Simulation summary

Compound, System, Method, Remark, Result
cyclopentadiene on the Ir(100) surface, -, rev-vdW-DF2, -, zero-point energy change on adsorption 0.03 eV; net Bader charge on the adsorbate -0.17 e; work function change on adsorption (one adsorbate per 1.19 nm²) -0.75 eV; highest harmonic wavenumber of the adsorbate 3013 cm-1
cyclo[C(CO)CHCHCHCH] adsorbed on Pt(111), -, rev-vdW-DF2, -, zero-point energy change on adsorption 0.01 eV; net Bader charge on the adsorbate 0.03 e; work function change on adsorption (one adsorbate per 1.29 nm²) -0.63 eV; highest harmonic wavenumber of the adsorbate 3092 cm-1
adsorbed CO on Al/Ru-terminated RuAl(110), -, rev-vdW-DF2, -, zero-point energy change on adsorption 0.07 eV; net Bader charge on the adsorbate -0.28 e; work function change on adsorption (one adsorbate per 1.01 nm²) 0.30 eV; highest harmonic wavenumber of the adsorbate 1945 cm-1
cyclo-C(CO)CHCHCHCH adsorbed on Rh(100), -, rev-vdW-DF2, -, zero-point energy change on adsorption -0.02 eV; net Bader charge on the adsorbate -0.26 e; work function change on adsorption (one adsorbate per 1.16 nm²) -0.40 eV; highest harmonic wavenumber of the adsorbate 3105 cm-1
Al(Me-amd)(C2H5)2 adsorbate on Al-terminated Ni2Al3(10-11), "Me-amd: N,N'-dimethylacetamidinate", rev-vdW-DF2, -, zero-point energy change on adsorption 0.04 eV; net Bader charge on the adsorbate -1.69 e; work function change on adsorption (one adsorbate per 1.93 nm²) -0.14 eV; highest harmonic wavenumber of the adsorbate 3000 cm-1
Al(C2H5)2I on the (101) face of Al/Cu-terminated θ-CuAl2, -, rev-vdW-DF2, a bond is so stretched that an adsorbate may be little more than its pieces, zero-point energy change on adsorption -0.01 eV; net Bader charge on the adsorbate -0.09 e; work function change on adsorption (one adsorbate per 1.41 nm²) -0.11 eV; highest harmonic wavenumber of the adsorbate 2973 cm-1
NiCl2* on Al-terminated NiAl(100), -, rev-vdW-DF2, -, zero-point energy change on adsorption 0.03 eV; net Bader charge on the adsorbate -2.51 e; work function change on adsorption (one adsorbate per 1.0 nm²) 0.45 eV; highest harmonic wavenumber of the adsorbate 277 cm-1